Calculated properties

With r²SCAN, we obtain for Mg4Pt2InGa (P-6m2) an interband ε2 (3 eV) of 9.2 and an interband ε2 (5 eV) of 5.9.
With r²SCAN, we obtain for YSc2MgO (P4/mmm, No. 123) an interband ε2 (0.5 eV) of 18, an interband ε2 (0.75 eV) of 21, an interband ε2 (1 eV) of 24, an interband ε2 (1.25 eV) of 20, an interband ε2 (1.5 eV) of 22 and an interband ε2 (2 eV) of 17.
With r²SCAN, we obtain for HfIr2 (C2/m, No. 12) an interband ε2 (3 eV) of 22 and an interband ε2 (5 eV) of 14.
Calculations on La2GaSi2 (C2/m, No. 12) with r²SCAN yield an interband ε2 (0.5 eV) of 48, an interband ε2 (0.75 eV) of 36, an interband ε2 (1 eV) of 29, an interband ε2 (1.25 eV) of 24, an interband ε2 (1.5 eV) of 19 and an interband ε2 (2 eV) of 19.
Calculations on Ir3Au2In8 (Cmmm) with r²SCAN yield an interband ε2 (0.5 eV) of 54, an interband ε2 (0.75 eV) of 53, an interband ε2 (1 eV) of 36, an interband ε2 (1.25 eV) of 26, an interband ε2 (1.5 eV) of 22 and an interband ε2 (2 eV) of 14.
Calculations on BaZn2AlSi (Imm2, No. 44) with r²SCAN yield an interband ε2 (0.5 eV) of 43, an interband ε2 (0.75 eV) of 30, an interband ε2 (1 eV) of 15, an interband ε2 (1.25 eV) of 16, an interband ε2 (1.5 eV) of 16 and an interband ε2 (2 eV) of 21.
With r²SCAN, we obtain for ScTiCo2 (P4/mmm, No. 123) an interband ε2 (3 eV) of 20 and an interband ε2 (5 eV) of 10.
Calculations on VWMo6 (Cmmm, No. 65) with r²SCAN yield an interband ε2 (3 eV) of 23 and an interband ε2 (5 eV) of 21.
With r2SCAN+rVV10, we obtain for Nb2MoS6 (C2/m, No. 12) an interband ε2 (0.5 eV) of 13, an interband ε2 (0.75 eV) of 9.9, an interband ε2 (1 eV) of 8.5, an interband ε2 (1.25 eV) of 8.1, an interband ε2 (1.5 eV) of 6.9 and an interband ε2 (2 eV) of 14.
Calculations on LaAuGa (C2/m, No. 12) with r²SCAN yield an interband ε2 (0.5 eV) of 57, an interband ε2 (0.75 eV) of 40, an interband ε2 (1 eV) of 26, an interband ε2 (1.25 eV) of 26, an interband ε2 (1.5 eV) of 24 and an interband ε2 (2 eV) of 18.
Calculations on Mg2Pd3Ag (P4/mmm) with r²SCAN yield an interband ε2 (3 eV) of 7.5 and an interband ε2 (5 eV) of 4.4.
With r²SCAN, we obtain for ScRh2Sb (P4/mmm, No. 123) an interband ε2 (3 eV) of 13 and an interband ε2 (5 eV) of 12.